[B3LYP-D4/C-PCM with no outer waters] aqueous [Ge(C2O4)3]²⁻ ion, octahedral, singlet, ligand bound by 6 carboxyl O; ligand, in any protonation state: oxalate: Ge–O(carboxyl) distance = 1.905 Å